When SnPbS2 [P4/mmm] is calculated with r²SCAN (remark: doubtful: the cell and its end members may not have kept one structure), the energy of mixing from PbS and SnS in the Fm-3m structure is 8.195 meV/atom.